{"formula": "GaN (space group P63mc) doped with 1.2×10²¹ cm⁻³ Sn (2.78% of the N sublattice)", "case": "periodic array of neutral dopants, at the undoped r2SCAN lattice, no spin-orbit coupling", "xc": "TASK on r2SCAN geometries", "remark": "not checked against measurements", "calculated majority-channel Sn p gap-level centroid, E − E_VBM [eV]": 1.42, "calculated bottom of the Sn p in-gap level in the majority-spin channel, referenced to the valence band maximum [eV]": 1.01, "calculated upper edge of the majority-spin tin p level in the band gap above the valence-band maximum [eV]": 1.87, "filling fraction of the majority-spin Sn p impurity level within the gap [%]": 100, "fraction of the majority-spin Sn p in-gap state localized on Sn [%]": 34}